{"formula": "VSTe", "sg": "P-6m2", "xc": "r2SCAN+D3(BJ)", "mean density of states in a window of roughly ±0.2 eV centred on E_F [states/eV per atom]": 0.346, "spin polarisation of the electronic states near the Fermi level [%]": -10.75, "maximum site-projected spin moment [μ_B]": 1.231}
{"formula": "Mg2AsN3", "sg": "Cmc21", "xc": "PET-OMAD-S (machine-learned potential)", "polycrystalline shear modulus in the Voigt-Reuss-Hill approximation [GPa]": 66.65, "isotropic Young's modulus in the Voigt–Reuss–Hill (VRH) scheme [GPa]": 171.4, "highest Γ-point phonon frequency of the simulation cell [1/cm]": 812.5, "isotropic Poisson ratio (VRH)": 0.286, "polycrystalline longitudinal sound velocity [km/s]": 7.689, "S-wave velocity of the polycrystalline material [km/s]": 4.210}
{"formula": "CsNbO3", "sg": "R3m", "xc": "GGA-PBEsol", "E_form [eV per atom]": -2.42}
{"formula": "SbAsO4", "sg": "I41md", "case": "on the lattice of RuAsO4", "xc": "r²SCAN", "minimum optical phonon frequency ω_min at the Γ point (imaginary modes negative) [1/cm]": -191.2}
{"formula": "MnGaGe", "sg": "P4/nmm", "case": "[110], [001] shear strain component = +1.5%", "xc": "GGA-PBEsol", "remark": "without LO-TO splitting", "highest optical phonon frequency at Γ [1/cm]": 278}
{"formula": "ordered Mg0.2Zn0.8S0.6Te0.4", "sg": "Imm2", "xc": "r²SCAN", "E_form [eV per atom]": -0.87}
{"formula": "PdRh2", "sg": "I4/mmm", "xc": "PET-OMat-S (machine-learned potential)", "remark": "without LO-TO splitting", "highest optical phonon frequency at Γ [1/cm]": 218}
{"formula": "RbSc2Cl7", "sg": "Cmmm", "case": "-1.5% biaxial strain in the (001) plane", "xc": "r2SCAN+D3(BJ)", "minimum optical phonon frequency ω_min at the Γ point (imaginary modes negative) [1/cm]": 30.59, "direction-averaged optical dielectric constant": 3.517, "orientationally averaged refractive index in the long-wavelength limit": 1.875}
{"formula": "VMoP2", "sg": "P-3m1", "xc": "SCAN+rVV10", "computed VBM–CBM gap [eV]": 0.00}
{"formula": "W2MoGeC4", "sg": "P3m1", "case": "(11-20) in-plane biaxial strain of -0.5%", "xc": "r²SCAN", "remark": "without LO-TO splitting", "highest optical phonon frequency at Γ [1/cm]": 729}
{"formula": "ordered In0.25Ga0.75P0.5As0.5", "sg": "R3m", "xc": "HSE06", "volume [Å³/atom]": 22.9}
{"formula": "LiSr2AgAs2", "sg": "P-6m2", "xc": "r²SCAN", "E_form [eV per atom]": -1.07}